Q: What does r2SCAN give for ThSe2 (space group P-62m, hexagonal)?
A: The optical permittivity ε_opt is 10.21, the frequency of the lowest-lying optical mode is 42 cm-1, the top of the phonon spectrum at Γ with the LO–TO correction applied is 216 cm-1, the combined spectral width of the hyperbolic regions is 111 cm-1 and the lowest polar transverse optical phonon frequency ω_TO is 47 cm-1.

Q: What does r2SCAN give for Mg3AlN3 (space group R3m, rhombohedral)?
A: The optical permittivity ε_opt is 4.64, the frequency of the lowest-lying optical mode is 159 cm-1, the top of the phonon spectrum at Γ with the LO–TO correction applied is 809 cm-1 and the width of the range with a negative dielectric constant within the 770–1250 cm⁻¹ window is 6 cm-1.

Task: estimate the r2SCAN result for NaRaP (space group P6_3/mmc, hexagonal).
Answer: optical permittivity ε_opt 7.57

Task: estimate the r2SCAN result for TiS2 (space group P-3m1).
Answer: optical permittivity ε_opt 14.87, frequency of the lowest-lying optical mode 111 cm-1, top of the phonon spectrum at Γ with the LO–TO correction applied 393 cm-1, highest principal index of refraction 4.38 and largest principal value of Z*(Ti) 8.02 e
In experiments on it, the electronic permittivity is 13.7 (in the basal plane, infrared reflectivity).

Q: What does HSE06 give for Rb2LiSc(BO3)2 (space group P-3m1)?
A: The optical permittivity ε_opt is 2.96, the frequency of the lowest Γ-point optical mode is -136 cm-1 and the top of the phonon spectrum at Γ with the LO–TO correction applied is 1324 cm-1.

Task: estimate the r2SCAN result for NaTaO3 (space group R3m).
Answer: optical permittivity ε_opt 4.54, frequency of the lowest-lying optical mode 53 cm-1, top of the phonon spectrum at Γ with the LO–TO correction applied 876 cm-1 and vibrational frequency of sodium moving in phase with its own copies 124 cm-1

Q: What does r2SCAN give for Cs2LiAlF6 (space group Fm-3m)?
A: The optical permittivity ε_opt is 2.26, the frequency of the lowest Γ-point optical mode is -98 cm-1 and the top of the phonon spectrum at Γ with the LO–TO correction applied is 584 cm-1.

Task: estimate the r2SCAN result for LiDyTi2O6 (space group Pmn2_1, orthorhombic).
Answer: optical permittivity ε_opt 5.26, frequency of the lowest Γ-point optical mode 95 cm-1, top of the phonon spectrum at Γ with the LO–TO correction applied 865 cm-1 and mean wavenumber of the polar vibrational modes 179 cm-1

Q: What does r2SCAN give for CuScS2 (space group P3m1, trigonal)?
A: The optical permittivity ε_opt is 9.32, the frequency of the lowest-lying optical mode is 100 cm-1, the top of the phonon spectrum at Γ with the LO–TO correction applied is 394 cm-1, the highest principal index of refraction is 3.05 and the largest principal value of Z*(Sc) is 4.54 e.

Q: What does r2SCAN give for La2InGaO6 (space group P21/c)?
A: The optical permittivity ε_opt is 4.55, the frequency of the lowest Γ-point optical mode is 85 cm-1 and the top of the phonon spectrum at Γ with the LO–TO correction applied is 651 cm-1.

Q: What does r2SCAN give for Tl3AgTe2 (space group P2_1/c, monoclinic)?
A: The optical permittivity ε_opt is 15.70.

Q: What does r2SCAN give for Na2Be3O4 (space group R32)?
A: The optical permittivity ε_opt is 2.72, the frequency of the lowest-lying optical mode is 64 cm-1, the top of the phonon spectrum at Γ with the LO–TO correction applied is 1127 cm-1 and the polar coupling factor 1/ε(∞) − 1/ε(0) is 0.317.

Q: What does r2SCAN give for CuAuI2 (space group Cccm, orthorhombic)?
A: The optical permittivity ε_opt is 5.26.

Task: estimate the r2SCAN result for KCuThS3 (space group Cmcm).
Answer: optical permittivity ε_opt 5.15, frequency of the lowest-lying optical mode 49 cm-1, top of the phonon spectrum at Γ with the LO–TO correction applied 335 cm-1 and vibrational frequency of copper moving in phase with its own copies 127 cm-1

Task: estimate the r2SCAN result for Na2LiF3 (space group C2/m, monoclinic).
Answer: optical permittivity ε_opt 1.87, frequency of the lowest-lying optical mode 150 cm-1, top of the phonon spectrum at Γ with the LO–TO correction applied 515 cm-1 and vibrational frequency of lithium moving in phase with its own copies 311 cm-1

Task: estimate the r2SCAN result for Lu4Nb2O11 (space group R32).
Answer: optical permittivity ε_opt 3.91, frequency of the lowest Γ-point optical mode 82 cm-1 and top of the phonon spectrum at Γ with the LO–TO correction applied 964 cm-1